LDA on r2SCAN+rVV10 geometries gives a polar Pca2_1 HfO₂(001) slab between the N faces of two WN(0001) electrodes shorted together (thickness 8 cation planes, NiAs-structured WN strained in plane to the ferroelectric, atomically sharp interfaces, monodomain, polarization with respect to the cubic fluorite phase) (remark: not checked against measurements; the electrode is strained by up to 6.7%; an electrode reconstructed) an out-of-plane electric field in the film (negative when opposite to the polarization) of 13.6 MV/cm.
LDA on r2SCAN+rVV10 geometries gives a shorted capacitor of polar (Pca21) ZrO2 (111) between Al(111) electrodes (6 cation planes thick, fcc Al strained to fit the film, abrupt single-domain model, polarization counted from cubic fluorite) (remark: not checked against measurements) an out-of-plane electric field in the film (negative when opposite to the polarization) of 0.8 MV/cm.
RPBE on r2SCAN+rVV10 geometries predicts that a polar tetragonal (P4mm) BaTiO₃(001) slab between the (001) faces of two short-circuited platinum electrodes (21 cation planes thick, ending in BaO, fcc Pt strained to fit the film, abrupt single-domain model) (remark: not checked against measurements) has an out-of-plane electric field in the film (negative when opposite to the polarization) of 1.0 MV/cm.
TASK on r2SCAN+rVV10 geometries gives tetragonal (P4mm) PbTiO₃(001) sandwiched between SrO-terminated SrRuO₃(001) electrodes under short-circuit conditions (17 cation planes thick, ending in TiO2, cubic perovskite SrRuO3 strained to fit the film, abrupt single-domain model, with Al in place of all the outermost cations at its top interface, polarized toward the top interface, reached by spontaneous reversal from the opposite polarity) (remark: not checked against measurements; sensitive to spin; carriers spilled into the film in r2SCAN+rVV10, so barriers and fields reflect a pinned band edge, not the interface) an out-of-plane electric field in the film (negative when opposite to the polarization) of -3.4 MV/cm.
LDA on r2SCAN+rVV10 geometries predicts that a polar tetragonal (P4mm) PbTiO₃(001) slab between the (001) faces of two short-circuited platinum electrodes (16 cation planes thick, ending in TiO2 below and PbO above, fcc Pt strained to fit the film, abrupt single-domain model, polarized toward the top interface) (remark: not checked against measurements) has an out-of-plane electric field in the film (negative when opposite to the polarization) of -0.2 MV/cm.
PBEsol on r2SCAN+rVV10 geometries predicts that a shorted capacitor of tetragonal (P4mm) PbTiO3 (001) between Ir-ended IrAl(001) electrodes (17 cation planes thick, ending in TiO2, CsCl-type IrAl strained to fit the film, abrupt single-domain model) (remark: not checked against measurements; the electrode is strained by up to 8.3%; carriers spilled into the film in r2SCAN+rVV10, so barriers and fields reflect a pinned band edge, not the interface) has an out-of-plane electric field in the film (negative when opposite to the polarization) of -2.4 MV/cm.
LDA on r2SCAN+rVV10 geometries gives a polar Pca2_1 Hf₀.₅Zr₀.₅O₂(001) slab between the (110) faces of two molybdenum electrodes shorted together (ordered-alloy slab of 8 cation planes, bcc Mo strained to fit the slab, abrupt single-domain approximation, all terminating cations at the upper interface exchanged for Y with 1/2 O taken out there for each, downward polarization with respect to cubic fluorite) (remark: not checked against measurements) an out-of-plane electric field in the film (negative when opposite to the polarization) of -8.8 MV/cm.
r2SCAN+rVV10 gives a polar tetragonal (P4mm) PbTiO₃(001) slab between the (001) faces of two short-circuited rhodium electrodes (17 cation planes thick, ending in PbO, fcc Rh strained to fit the film, abrupt single-domain model) (remark: not checked against measurements) an out-of-plane electric field in the film (negative when opposite to the polarization) of -0.7 MV/cm.
r2SCAN+rVV10 predicts that a polar o-phase (Pca21) Hf₀.₅Zr₀.₅O₂ (111) layer between two grounded Si-terminated CoSi₂ (111) contacts (6 cation planes across the film, ordered alloy configuration, misfit taken up by straining the fluorite-type CoSi₂, abrupt single-domain approximation, P measured from cubic fluorite) (remark: not checked against measurements) has an out-of-plane electric field in the film (negative when opposite to the polarization) of 0.0 MV/cm.
TASK on r2SCAN+rVV10 geometries predicts that a polar tetragonal (P4mm) KNbO₃(001) slab between the (001) faces of two short-circuited iridium electrodes (17 cation planes thick, ending in NbO2, fcc Ir strained to fit the film, abrupt single-domain model) (remark: not checked against measurements; sensitive to the k-mesh; carriers spilled into the film in r2SCAN+rVV10, so barriers and fields reflect a pinned band edge, not the interface) has an out-of-plane electric field in the film (negative when opposite to the polarization) of -2.7 MV/cm.
LDA on r2SCAN+rVV10 geometries predicts that a polar tetragonal (P4mm) KNbO₃(001) slab between the (001) faces of two short-circuited platinum electrodes (17 cation planes thick, ending in KO, fcc Pt strained to fit the film, abrupt single-domain model) (remark: not checked against measurements; a band edge may be pinned at the Fermi level) has an out-of-plane electric field in the film (negative when opposite to the polarization) of -2.4 MV/cm.
LDA on r2SCAN+rVV10 geometries gives a shorted capacitor of wurtzite Al0.67Sc0.33N (0001) between N-ended NbN(111) electrodes (8 cation planes thick, ordered alloy with zigzag chains of the rarer cation, rock-salt NbN strained to fit the film, abrupt single-domain model) (remark: not checked against measurements; the electrode is strained by up to 5.0%; an electrode reconstructed) an out-of-plane electric field in the film (negative when opposite to the polarization) of -0.7 MV/cm.